First-principles data

* laitakarite (Bi4Se3), +2% (0001) biaxial strain: SevenNet-0+D3(BJ) (machine-learned potential) energy relative to the unstrained cell 2.535 meV/atom, mean in-plane stress, positive in tension 0.694 GPa
* ZnMg3O4 (space group P4/mmm), -1.5% axial strain in the [100] direction: TM energy relative to the unstrained cell 2.127 meV/atom, uniaxial stress, positive in tension -4.429 GPa
* 1T-HfS2, +0.75% axial strain in the [11-20] direction: PET-OMat-S+D3(BJ) (machine-learned potential) energy relative to the unstrained cell 0.487 meV/atom, uniaxial stress, positive in tension 0.953 GPa
* ZnCaLi2Rb2Se4 (space group C222), [010], [001] shear strain component = +1.12%: PBEsol+D3(BJ) energy relative to the unstrained cell 0.106 meV/atom, shear stress 0.124 GPa
* RhAgRb2H6 (space group P-3m1), -4.5% (0001) biaxial strain: optB88-vdW energy relative to the unstrained cell 11.31 meV/atom, mean in-plane stress, positive in tension -2.749 GPa
* Al2InScN4 (space group C2/m), ε_biax = +2% in the (001) plane, all other strains zero: MACE-MPA-0 (machine-learned potential) energy relative to the unstrained cell 12.23 meV/atom, mean in-plane stress, positive in tension 8.955 GPa
* Ti4Cr (space group I4/m), +3% biaxial strain in the (001) plane, other dimensions held: CHGNet 0.3.0 (machine-learned potential) energy relative to the unstrained cell 19.30 meV/atom, mean in-plane stress, positive in tension 5.988 GPa
* Pd2W (space group Immm), +3% (001) biaxial strain: EAM (force field) energy relative to the unstrained cell 24.17 meV/atom, mean in-plane stress, positive in tension 7.756 GPa
* SnLi2GeSe3S (space group Cm), -1.6% (100) biaxial strain: SevenNet-0 (machine-learned potential) energy relative to the unstrained cell 2.059 meV/atom, mean in-plane stress, positive in tension -0.837 GPa
* ZnHgSeS (space group Cc), uniaxial ε_[010] = +2.4%, ε⊥ = 0: DFT-PBEsol energy relative to the unstrained cell 4.144 meV/atom, uniaxial stress, positive in tension 2.311 GPa
* chalcopyrite MgSiAs2, +0.8% (100) biaxial strain: PET-OMAD-S+D3(BJ) (machine-learned potential) energy relative to the unstrained cell 0.750 meV/atom, mean in-plane stress, positive in tension 0.638 GPa
* Zn4MgS3Te2 (space group Imm2), uniaxial ε_[100] = +2%, ε⊥ = 0: DFT (r2SCAN) energy relative to the unstrained cell 3.009 meV/atom, uniaxial stress, positive in tension 1.994 GPa
* In2ScYN4 (space group R3m), -1% axial strain in the [0001] direction: DFT (r2SCAN) energy relative to the unstrained cell 1.397 meV/atom, uniaxial stress, positive in tension -3.208 GPa
* Sr2OPo (space group P4/nmm), [001], [110] shear strain component = +4.5%: mBEEF energy relative to the unstrained cell 2.656 meV/atom, shear stress 0.662 GPa
* Pb3SeTe2 (space group Immm), +2% biaxial strain in the (001) plane, other dimensions held: BEEF-vdW energy relative to the unstrained cell 7.349 meV/atom, mean in-plane stress, positive in tension 1.635 GPa
* Tl2MgSiSe4 (space group I-42m), -1% (001) biaxial strain: DFT (LDA) energy relative to the unstrained cell 1.056 meV/atom, mean in-plane stress, positive in tension -0.684 GPa
* CuNb2S5O (space group P1), +4.5% uniaxial strain along [010], other dimensions held: PET-OMAD-S (machine-learned potential) energy relative to the unstrained cell 10.19 meV/atom, uniaxial stress, positive in tension 3.533 GPa
* Ga4Sb3P (space group P-43m), -4.5% uniaxial strain along [111]: HISS energy relative to the unstrained cell 21.70 meV/atom, uniaxial stress, positive in tension -5.915 GPa
* CaK2IBr3 (space group Cm), +3% axial strain in the [010] direction: MACE-MPA-0 (machine-learned potential) energy relative to the unstrained cell 2.592 meV/atom, uniaxial stress, positive in tension 0.747 GPa
* gamma-KNO3, ε_biax = +1% in the (10-10) plane, all other strains zero: CHGNet 0.3.0 (machine-learned potential) energy relative to the unstrained cell 0.358 meV/atom, mean in-plane stress, positive in tension 0.312 GPa
* Cu2SrO2 (space group I4_1/amd), -1.6% axial strain in the [110] direction: DFT-PBEsol energy relative to the unstrained cell 0.694 meV/atom, uniaxial stress, positive in tension -0.974 GPa
* β-cristobalite-type GeO2 (space group I-42d), +1.2% axial strain in the [001] direction: PET-MAD-S 1.6+D3(BJ) (machine-learned potential) energy relative to the unstrained cell 0.234 meV/atom, uniaxial stress, positive in tension 0.408 GPa
* Sn2CdPbSb4 (space group I-4), +0.8% (001) biaxial strain: PET-OMat-S (machine-learned potential) energy relative to the unstrained cell 0.450 meV/atom, mean in-plane stress, positive in tension 0.215 GPa
* Cu2MgSiSeTe3 (space group Cm), ε_biax = +2.25% in the (001) plane, all other strains zero: PET-MAD-S 1.6 (machine-learned potential) energy relative to the unstrained cell 9.631 meV/atom, mean in-plane stress, positive in tension 2.487 GPa
* AlB2-type TiB2, +1.2% (10-10) biaxial strain: PET-MAD-S 1.6 (machine-learned potential) energy relative to the unstrained cell 3.764 meV/atom, mean in-plane stress, positive in tension 5.855 GPa
* MgBaB2O5 (space group C2), +0.5% (100) biaxial strain: DFT-PBEsol energy relative to the unstrained cell 0.210 meV/atom, mean in-plane stress, positive in tension 0.517 GPa
* Zn2Hg2BeSe5 (space group I-4m2), +2.4% axial strain in the [100] direction: DFT-PBEsol energy relative to the unstrained cell 2.639 meV/atom, uniaxial stress, positive in tension 1.494 GPa
* Zn2SSe (space group P3m1), +0.75% uniaxial strain along [0001]: MACE-MPA-0 (machine-learned potential) energy relative to the unstrained cell 0.417 meV/atom, uniaxial stress, positive in tension 0.806 GPa
* WSe3 (space group Pm-3m), +2.4% (001) biaxial strain: PET-OMAD-S (machine-learned potential) energy relative to the unstrained cell 19.91 meV/atom, mean in-plane stress, positive in tension 4.253 GPa
* ZnNbF6 (space group P312), +2.4% biaxial strain in the (0001) plane, other dimensions held: PET-OMAD-S (machine-learned potential) energy relative to the unstrained cell 3.558 meV/atom, mean in-plane stress, positive in tension 1.793 GPa
* Be5STe4 (space group R3m), +1% biaxial strain in the (10-10) plane: DFT (r2SCAN) energy relative to the unstrained cell 1.834 meV/atom, mean in-plane stress, positive in tension 1.378 GPa
* Al2PAs (space group R-3m), +0.8% (0001) biaxial strain: PET-OMat-S (machine-learned potential) energy relative to the unstrained cell 1.100 meV/atom, mean in-plane stress, positive in tension 1.250 GPa